crystal & symmetry & system & theory & result \\
\hline
InHfS2 & No. 166 & wavelength: 633, thickness: 10 & DFT-PBEsol & mean absorption of a small sphere in water from 400 to 700 nm 12.6 μm² per μm³; mean absorption of a small sphere in water from 700 to 1350 nm 14.1 μm² per μm³; mean ε2 of the transitions between bands from 800 to 2500 nm 9.0 \\
ScCu2 & No. 139 & - & r2SCAN+rVV10 & formation energy -0.24 eV per atom \\